Calculated properties

[r2SCAN+rVV10] FeNiSe4 (space group #12), nanosheet, 2 layers: magnetic moment = 0.3 μB per atom
[PBEsol] BaGdO3(10-10) slab (space group #167), 3.6 Å film: magnetic moment = 1.2 μB per atom
[HSE06] Al3Co2Ru(110) slab (space group #123), 4.1 Å film (remark: doubtful): magnetic moment = 0.6 μB per atom
[HSE06] AsAuEu(11-20) slab (space group #194), 8.8 Å film: magnetic moment = 2.3 μB per atom
[PBEsol] Cl6Cs2Os(111) slab (space group #225), 11.7 Å film: magnetic moment = 0.2 μB per atom
[HISS] CoLaO3(001) slab (space group #62), 8.1 Å film: magnetic moment = 0.4 μB per atom
[r2SCAN+rVV10] AlCrF6(11-20) slab (space group #148), 5.0 Å film: magnetic moment = 0.4 μB per atom
[r2SCAN] Fe3Ni7(100) slab (space group #12), 12.4 Å film: magnetic moment = 1.5 μB per atom
[HSE06] B2Gd, (11-20) slab, about 8 Å thick: magnetic moment = 2.4 μB per atom
[BEEF-vdW] TiCo3, (0001) film, about 8 Å thick (remark: doubtful): magnetic moment = 0.7 μB per atom
[HSE06] CoMn2Zn, (110) slab, about 8 Å thick, with Hg for the outermost Zn: magnetic moment = 2.4 μB per atom
[r2SCAN] AuFeZn(001) slab (space group #129), 9.5 Å film: magnetic moment = 0.9 μB per atom
[HSE06] Fe7Ni3(100) slab (space group #12), 12.6 Å film: magnetic moment = 2.3 μB per atom
[vdW-DF] MoS4Se2Te2Ti3 (space group #8): magnetic moment = 0.1 μB per atom
[r2SCAN] CoCu4Ni(11-20) slab (space group #156), 5.0 Å film: magnetic moment = 0.4 μB per atom
[LDA] HfS6VZr (space group #146), nanosheet, 2 layers: magnetic moment = 0.1 μB per atom